Simulation summary

compound; symmetry; system; theory; remark; result
amorphous In-Ga-Zn oxide (In:Ga:Zn = 2:3:1); -; "Ga atom (bonded to 5 O; 3.65 Å from the defect) at interstitial H (charge +1; as a hydroxyl; nearest metals Ga at 2.4 Å, Zn at 2.8 Å, In at 2.8 Å, In at 3.4 Å and In at 3.5 Å)"; HSE06 on r²SCAN geometries; "such values missed their lab check; a learned potential made the glass"; ⁷¹Ga quadrupolar coupling constant C_Q 18.6 MHz
180° domain wall on the (010) plane of Pca2_1 Hf0.889La0.056Ta0.056O2; -; with the tetragonal pattern kept and the polar layers in register, one random arrangement of 216 sites; r²SCAN+rVV10; not checked against measurements; mean barrier for the wall to move one step, held flat (with oxygen staying in its cation tetrahedron) 90 mJ/m²
a shorted capacitor of tetragonal (P4mm) PbTiO3 (001) between Pt(001) electrodes; -; 17 cation planes thick, ending in TiO2, fcc Pt strained to fit the film, abrupt single-domain model, with Zr in place of all the outermost cations at its top interface; RPBE on r²SCAN+rVV10 geometries; not checked against measurements; net energy change on reversing the polarization from down to up -1.51 J/m²
the aqueous conversion of [Ti(C2H4NO2)(OH)3(H2O)] (distorted octahedral, singlet, ligand bound by 1 amine N and 1 carboxyl O) to [Ti(C2H4NO2)(OH)3] (trigonal bipyramidal, singlet, ligand bound by 1 amine N and 1 carboxyl O); -; "balanced by liquid water; ligand, in any protonation state: glycinate"; PBE0-D3(BJ)/SMD//B3LYP-D4 with no outer waters; not checked against measurements; standard Gibbs energy change (ΔG°, 25 °C) 5.0 kJ mol⁻¹
gas-phase reaction Ir(Me-amd)(C2H4)2 → Ir(C2H4)2 + Me-amd; -; Me-amd: N,N'-dimethylacetamidinato; ωB97M-V//PBE0-D3(BJ); "not checked against measurements; unsure, as CCSD(T) disagrees"; "bond strength as the dissociation enthalpy at T = 298 K 322.8 kJ mol⁻¹; Gibbs free energy change of the reaction at 298 K and 1 bar 266 kJ mol⁻¹; Gibbs free energy change of the reaction at 500 K and 1 bar 225 kJ mol⁻¹; Gibbs free energy change of the reaction at 700 K and 1 bar 184 kJ mol⁻¹"
wurtzite ZnO; P63mc; Mg on Zn's site next to a vacancy of Zn, charge -1, spin 1/2, about Cs symmetry, nucleus: Zn with 4 O at 1.96 to 1.99 Å, 3.56 Å from the atom with the most spin, mean of 2 alike; PBEsol on HSE06 geometries; -; "eQV_zz/h (⁶⁷Zn) 2.80 MHz; integrated spin magnetization in the atom's Voronoi volume 0.001 electrons"
amorphous InGaZnO4 (cooled at 3 K/ps); -; "H atom (of a hydroxyl; nearest O at 0.978 and 1.84 Å; its O has Ga at 1.90 Å (which has 4 O), Ga at 2.03 Å (5 O)) at interstitial H (charge +1; as a hydroxyl; nearest metals Ga at 2.3 Å, Ga at 2.4 Å, In at 2.6 Å, Ga at 3.0 Å and Ga at 3.0 Å)"; HSE06 on r²SCAN geometries; "such values missed their lab check, which had only other elements; a learned potential made the glass"; "²H C_Q 0.249 MHz; quadrupole asymmetry parameter η 0.04"
SiH4 adsorbed on bare Ni(111); -; coverage 1.20 per nm², reacted: split into SiH3 (on Ni) and H (on Ni), 1 Si-H bond opened; r²SCAN+rVV10; -; "minimum Si-Ni distance between adsorbate Si and surface Ni 2.18 angstrom; minimum H-Ni distance between adsorbate H and surface Ni 1.57 angstrom"